DFT results

[r2SCAN+rVV10] Ca (111)/Mo2C (101) interface: spacing = 1.95 Å
[r2SCAN+rVV10] Tl (0001)/α-cristobalite-structured SiO2 (001) interface: spacing = 1.26 Å
[r2SCAN+rVV10] Bi (0001)/Ta2O5 (100) interface: spacing = 2.65 Å
[r2SCAN+rVV10] Pt (001)/Ni2Si (210) interface: spacing = 1.24 Å
[r2SCAN+rVV10] Sb (0001)/LiTaO3 (11−20) interface: spacing = 2.49 Å
[r2SCAN+rVV10] Cr (110)/CoSi (001) interface: spacing = 1.91 Å
[r2SCAN+rVV10] TiAl (101)/Li2O (111) interface: spacing = 2.72 Å
[r2SCAN+rVV10] Ag (111)/CaWO4 (112) interface: spacing = 1.83 Å